Calculated properties

According to ωB97M-V/SMD//B3LYP-D4 with no outer waters, the formation of [Fe(C$_{2}$H$_{3}$N)(H$_{2}$O)$_{5}$]³⁺ from [Fe(H$_{2}$O)$_{6}$]³⁺ and C$_{2}$H$_{3}$N in water with loss of H$_{2}$O (ligand, in any protonation state: acetonitrile) (remark: this method missed its lab check; the method's mean absolute error on like measurements is 8.1 log units) has a base-10 logarithm of the binding constant K at 25 °C of -1.7 and a standard Gibbs free energy of reaction at 25 °C of 9.6 kJ/mol.
According to PBE0-D3(BJ)/SMD//B3LYP-D4 with 12 explicit outer waters, the aqueous equilibrium [La(H2O)9]³⁺ + Cl⁻ ⇌ [LaCl(H2O)7]²⁺ + 2 H2O (remark: the same calculation in ωB97M-V/SMD missed its lab check; the method's mean absolute error on like measurements is 2.2 log units; a species may have a lower form) has a base-10 logarithm of the binding constant K at 25 °C of -1.0.
According to r2SCAN-D4/SMD//B3LYP-D4 with no outer waters, the conversion of aqueous [Ni(H$_{2}$O)$_{6}$]²⁺ to [Ni(C$_{3}$H$_{4}$N$_{2}$)(OH)(H$_{2}$O)$_{4}$]⁺ by uptake of C$_{3}$H$_{3}$N$_{2}$⁻ and loss of H$_{2}$O (ligand, in any protonation state: pyrazole) (remark: the same calculation in ωB97M-V/SMD missed its lab check; the method's mean absolute error on like measurements is 8.8 log units) has a base-10 logarithm of the binding constant K at 25 °C of 14.5.
At the r2SCAN-D4/SMD//B3LYP-D4 with no outer waters level, [Al(H$_{2}$O)$_{6}$]^3+ + C$_{4}$H$_{4}$O$_{6}$^2- = [Al(C$_{4}$H$_{4}$O$_{6}$)(H$_{2}$O)$_{4}$]^+ + 2 H$_{2}$O (aqueous) (ligand, in any protonation state: L-tartrate) (remark: the same calculation in ωB97M-V/SMD missed its lab check; the method's mean absolute error on like measurements is 8.8 log units) shows a base-10 logarithm of the binding constant K at 25 °C of 19.5.
At the PBE0-D3(BJ)/SMD//B3LYP-D4 with 12 explicit outer waters level, ligand substitution in water ([Cu(H$_{2}$O)$_{4}$]⁺ + CH$_{5}$N ⇄ [Cu(CH$_{5}$N)(H$_{2}$O)$_{3}$]⁺ + H$_{2}$O) (ligand, in any protonation state: methylamine) (remark: the same calculation in ωB97M-V/SMD missed its lab check; the method's mean absolute error on like measurements is 2.2 log units) shows a base-10 logarithm of the binding constant K at 25 °C of 6.3.
According to DLPNO-CCSD(T)/CBS//B3LYP-D4 plus ωB97M-V/SMD solvation with no outer waters, the reaction of [Zn(H$_{2}$O)$_{6}$]²⁺ with C$_{2}$H$_{4}$N$_{4}$ in water to give [Zn(C$_{2}$H$_{4}$N$_{4}$)(H$_{2}$O)$_{5}$]²⁺ and H$_{2}$O (ligand, in any protonation state: 3-amino-1,2,4-triazole) (remark: the same calculation in ωB97M-V/SMD missed its lab check; the method's mean absolute error on like measurements is 9.5 log units) has a base-10 logarithm of the binding constant K at 25 °C of 1.7.
At the ωB97M-V/SMD//B3LYP-D4 with no outer waters level, the aqueous equilibrium [Fe(C2H3N3)(H2O)5]³⁺ + C2H3N3 ⇌ [Fe(C2H3N3)2(H2O)4]³⁺ + H2O (ligand, in any protonation state: 1,2,4-triazole) (remark: this method missed its lab check; the method's mean absolute error on like measurements is 8.1 log units) shows a base-10 logarithm of the binding constant K at 25 °C of 1.1 and a standard Gibbs free energy of reaction at 25 °C of -6.1 kJ/mol.
According to ωB97M-V/SMD//B3LYP-D4 with no outer waters, the formation of [Ru(SO$_{4}$)(H$_{2}$O)$_{5}$]⁺ and H$_{2}$O from [Ru(H$_{2}$O)$_{6}$]³⁺ and SO$_{4}$²⁻ in aqueous solution (ligand, in any protonation state: sulfate) (remark: this method missed its lab check; the method's mean absolute error on like measurements is 8.1 log units) has a base-10 logarithm of the binding constant K at 25 °C of 20.3 and a standard Gibbs free energy of reaction at 25 °C of -116.0 kJ/mol.
According to ωB97M-V/SMD//B3LYP-D4 with 12 explicit outer waters plus a DLPNO-CCSD(T) correction found without them, the aqueous-phase conversion of [Y(H$_{2}$O)$_{8}$]³⁺ to [YCl(H$_{2}$O)$_{7}$]²⁺ by coordination of Cl⁻ and loss of H$_{2}$O (remark: the same calculation in ωB97M-V/SMD missed its lab check; the method's mean absolute error on like measurements is 2.3 log units; a species may have a lower form) has a base-10 logarithm of the binding constant K at 25 °C of 0.5.
At the ωB97M-V/SMD//B3LYP-D4 with 12 explicit outer waters plus a DLPNO-CCSD(T) correction found without them level, the binding of CN⁻ to [Cu(CN)(H$_{2}$O)$_{3}$] in water to give [Cu(CN)$_{2}$(H$_{2}$O)$_{2}$]⁻ and H$_{2}$O (ligand, in any protonation state: cyanide) (remark: the same calculation in ωB97M-V/SMD missed its lab check; the method's mean absolute error on like measurements is 2.3 log units) shows a base-10 logarithm of the binding constant K at 25 °C of 11.6.
At the ωB97M-V/SMD//B3LYP-D4 with 12 explicit outer waters level, the aqueous-phase complexation of [InCl$_{4}$(H$_{2}$O)$_{2}$]⁻ with Cl⁻ yielding [InCl$_{5}$(H$_{2}$O)]²⁻ and H$_{2}$O (remark: this method missed its lab check; the method's mean absolute error on like measurements is 1.8 log units) shows a base-10 logarithm of the binding constant K at 25 °C of -5.8 and a standard Gibbs free energy of reaction at 25 °C of 33.3 kJ/mol.
At the r2SCAN-D4/SMD//B3LYP-D4 with no outer waters level, the reaction of [Pd(H$_{2}$O)$_{4}$]²⁺ with C$_{2}$H$_{4}$NO$_{2}$⁻ in water to give [Pd(C$_{2}$H$_{4}$NO$_{2}$)(H$_{2}$O)$_{2}$]⁺ and 2 H$_{2}$O (ligand, in any protonation state: glycinate) (remark: the same calculation in ωB97M-V/SMD missed its lab check; the method's mean absolute error on like measurements is 8.8 log units; a structure keeps a stray imaginary mode) shows a base-10 logarithm of the binding constant K at 25 °C of 30.4.
At the ωB97M-V/C-PCM//B3LYP-D4 with no outer waters level, the displacement of 2 H$_{2}$O from [Co(H$_{2}$O)$_{6}$]²⁺(aq) by C$_{2}$H$_{8}$N$_{2}$(aq) to form [Co(C$_{2}$H$_{8}$N$_{2}$)(H$_{2}$O)$_{4}$]²⁺(aq) (ligand, in any protonation state: ethylenediamine) (remark: the same calculation in ωB97M-V/SMD missed its lab check) shows a base-10 logarithm of the binding constant K at 25 °C of 14.4.
At the ωB97M-V/C-PCM//B3LYP-D4 with no outer waters level, the aqueous equilibrium [Ce(H2O)9]⁴⁺ + HPO4²⁻ ⇌ [Ce(H2PO4)(OH)(H2O)6]²⁺ + 2 H2O (ligand, in any protonation state: phosphate) (remark: the same calculation in ωB97M-V/SMD missed its lab check) shows a base-10 logarithm of the binding constant K at 25 °C of 49.5.
At the ωB97M-V/SMD//B3LYP-D4 with no outer waters level, the aqueous equilibrium [BiCl(H2O)7]²⁺ + Cl⁻ ⇌ [BiCl2(H2O)6]⁺ + H2O (remark: this method missed its lab check; the method's mean absolute error on like measurements is 8.1 log units) shows a base-10 logarithm of the binding constant K at 25 °C of 8.8 and a standard Gibbs free energy of reaction at 25 °C of -50.4 kJ/mol.
According to ωB97M-V/SMD//B3LYP-D4 with 12 explicit outer waters, the aqueous equilibrium [Ru(H2O)6]³⁺ + C2H4N4 ⇌ [Ru(C2H4N4)(H2O)5]³⁺ + H2O (ligand, in any protonation state: 3-amino-1,2,4-triazole) (remark: this method missed its lab check; the method's mean absolute error on like measurements is 1.8 log units) has a base-10 logarithm of the binding constant K at 25 °C of 9.5 and a standard Gibbs free energy of reaction at 25 °C of -54.4 kJ/mol.
At the ωB97M-V/SMD//B3LYP-D4 with 12 explicit outer waters level, the aqueous equilibrium [Ru(C2H3O2)(H2O)5]²⁺ + C2H3O2⁻ ⇌ [Ru(C2H3O2)2(H2O)4]⁺ + H2O (ligand, in any protonation state: acetate) (remark: this method missed its lab check; the method's mean absolute error on like measurements is 1.8 log units; a structure keeps a stray imaginary mode) shows a base-10 logarithm of the binding constant K at 25 °C of 4.6 and a standard Gibbs free energy of reaction at 25 °C of -26.4 kJ/mol.
According to PBE0-D3(BJ)/SMD//B3LYP-D4 with no outer waters, the aqueous equilibrium [Ce(SO4)(H2O)7]⁺ + SO4²⁻ ⇌ [Ce(SO4)2(H2O)6]⁻ + H2O (ligand, in any protonation state: sulfate) (remark: the same calculation in ωB97M-V/SMD missed its lab check; the method's mean absolute error on like measurements is 8.8 log units) has a base-10 logarithm of the binding constant K at 25 °C of 8.3.
According to LC-ωPBE-D3(BJ)/SMD//B3LYP-D4 with no outer waters, [Ce(H$_{2}$O)$_{8}$]^3+ + C$_{2}$H$_{4}$NO$_{2}$^- <=> [Ce(C$_{2}$H$_{4}$NO$_{2}$)(H$_{2}$O)$_{7}$]^2+ + H$_{2}$O (aqueous) (ligand, in any protonation state: glycinate) (remark: the same calculation in ωB97M-V/SMD missed its lab check; the method's mean absolute error on like measurements is 8.8 log units) has a base-10 logarithm of the binding constant K at 25 °C of 7.2.
At the r2SCAN-D4/SMD//B3LYP-D4 with 12 explicit outer waters level, the reaction [Sr(H$_{2}$O)$_{9}$]²⁺ + C$_{6}$H$_{4}$O$_{2}$²⁻ ⇌ [Sr(C$_{6}$H$_{4}$O$_{2}$)(H$_{2}$O)$_{6}$] + 3 H$_{2}$O in aqueous solution (ligand, in any protonation state: catecholate) (remark: the same calculation in ωB97M-V/SMD missed its lab check; the method's mean absolute error on like measurements is 1.9 log units) shows a base-10 logarithm of the binding constant K at 25 °C of 7.7.
At the r2SCAN-D4/SMD//B3LYP-D4 with 12 explicit outer waters level, the aqueous equilibrium [AuCl3(H2O)] + Cl⁻ ⇌ [AuCl4]⁻ + H2O (remark: the same calculation in ωB97M-V/SMD missed its lab check; the method's mean absolute error on like measurements is 1.9 log units) shows a base-10 logarithm of the binding constant K at 25 °C of 3.9.
At the ωB97M-V/C-PCM//B3LYP-D4 with no outer waters level, the aqueous equilibrium [Ni(SO4)(H2O)5] + SO4²⁻ ⇌ [Ni(SO4)2(H2O)4]²⁻ + H2O (ligand, in any protonation state: sulfate) (remark: the same calculation in ωB97M-V/SMD missed its lab check) shows a base-10 logarithm of the binding constant K at 25 °C of 11.7.
According to DLPNO-CCSD(T)/CBS//B3LYP-D4 plus ωB97M-V/SMD solvation with no outer waters, the aqueous equilibrium [AgCl(H2O)2] + Cl⁻ ⇌ [AgCl2]⁻ + 2 H2O (remark: the same calculation in ωB97M-V/SMD missed its lab check; the method's mean absolute error on like measurements is 9.5 log units) has a base-10 logarithm of the binding constant K at 25 °C of 12.9.
According to PBE0-D3(BJ)/SMD//B3LYP-D4 with no outer waters, the reaction of [Pd(H$_{2}$O)$_{4}$]²⁺ with C$_{3}$H$_{4}$N$_{2}$ in water to give [Pd(C$_{3}$H$_{4}$N$_{2}$)(H$_{2}$O)$_{3}$]²⁺ and H$_{2}$O (ligand, in any protonation state: pyrazole) (remark: the same calculation in ωB97M-V/SMD missed its lab check; the method's mean absolute error on like measurements is 8.8 log units) has a base-10 logarithm of the binding constant K at 25 °C of 11.5.